Computed values

Compound; Space group; System; Functional; Surface energy γ [J m⁻²]
AlZr₂N MAX phase; -; (101̄0) surface plane, 8.4 Å thin film; GGA-PBEsol; 2.3
SnGa; I4̄m2; (100) surface plane, 8.3 Å thin film; GGA-PBE; 0.4